Simulation summary

[LC-ωPBE-D3(BJ)/SMD//B3LYP-D4] aqueous Si–N hydrolysis of the SiF3-NHSiH3 cluster model of SiN_x with water as the attacking species, associative mechanism, in pure water, 4 extra water molecules treated explicitly (remark: this method missed its lab check; the change with temperature is unreliable; rough, as its top isn't a saddle; ωB97M-V's Si-N barriers are far below those from measured etch rates): log10(k_Eyring/s⁻¹) per bond at 80 °C in pure water = 7.5, log10(k_Eyring/s⁻¹) per bond at 160 °C in pure water = 6.9
[DFT (r2SCAN)] Mo3Si (No. 223), interstitial phosphorus atom, lowest-energy site, P coordinated by 1 Si and 3 Mo, host Si pushed off lattice sites: minimum P-Si distance = 1.99 Å, minimum P-Mo distance = 2.28 Å, P–vacancy distance (vacancy on the nearest ideal Si site) = 1.08 Å
[HSE06 on r2SCAN geometries] SiC (No. 186), Ta on Si's site at the Si core of the basal 30° Shockley partial, 4H polytype, Burgers vector 1/3⟨1-100⟩, line along ⟨11-20⟩, glide plane (0001), core structure: glide set, with its core atoms paired along the line, one defect per 12.3 Å of line (remark: the same calculation in r2SCAN missed its lab check in Si): segregation energy to the dislocation with E_F at VBM + 0.72 eV, sign chosen so that positive means attraction = 0.75 eV, segregation energy to the dislocation with E_F at VBM + 2.96 eV, sign chosen so that positive means attraction = 1.15 eV
[LAK on r2SCAN geometries] a-InZnO (In:Zn = 1:2), O atom (bonded to 2 In and 2 Zn; 2.86 Å from the defect) at an O vacancy holding one H (charge +1; as H on metal; the missing O was bonded to 2 In and 2 Zn; nearest metals Zn at 1.9 Å, In at 2.0 Å, Zn at 2.3 Å, In at 2.4 Å and Zn at 3.3 Å) (remark: such values missed their lab check; a learned potential made the glass; the sign means little, as η is near 1): ¹⁷O C_Q = 2.08 MHz
[ωB97M-V/SMD//B3LYP-D4] aqueous reaction Si(OH)3-NHSi(NH2)3 + HF2⁻ (Si–N scission, SiN_x cluster model), microsolvated by 3 extra waters, 1 mol/L etchant, associative route (remark: this method missed its lab check; the change with temperature is unreliable; ωB97M-V's Si-N barriers are far below those from measured etch rates): Gibbs free energy of activation ΔG‡ at 80 °C for the greatest climb from the reactants or any previously reached minimum = 64.4 kJ mol⁻¹, log10 of the Eyring rate constant per bond (s⁻¹) at 80 °C and 1 M etchant = 3.3
[G0W0@ωB97X-D3(BJ)//ωB97X-D3(BJ)] gaseous N2F4, name: tetrafluorohydrazine: vertical ionization energy from occupied level 1 (counted from the HOMO, degenerate levels as one) = 13.1 eV, vertical ionization energy from occupied level 2 (counted from the HOMO, degenerate levels as one) = 13.6 eV, vertical ionization energy from occupied level 3 (counted from the HOMO, degenerate levels as one) = 16.3 eV, vertical ionization energy from occupied level 4 (counted from the HOMO, degenerate levels as one) = 16.7 eV, vertical ionization energy from occupied level 5 (counted from the HOMO, degenerate levels as one) = 17.1 eV, vertical ionization energy from occupied level 6 (counted from the HOMO, degenerate levels as one) = 17.8 eV
[rev-vdW-DF2] BN (No. 194), layered hexagonal phase, uniaxial tensile stress along [10-10], transverse stresses relaxed (remark: not checked against measurements): engineering tensile strain at peak stress = 17.5 %
[HSE06 ΔSCF on r2SCAN+rVV10 geometries] bare anatase TiO2(101), F atom (bonded to Ti of the surface) of reacted SiF4 (split into F3Si (on O and Ti) and F (on Ti)), coverage 0.86 per nm² (remark: its lab check passed, but had no case like this; other products may be lower): F 1s binding energy (referenced to the vacuum level of the adsorbate-free surface, calibrated to one measured line) = 689.36 eV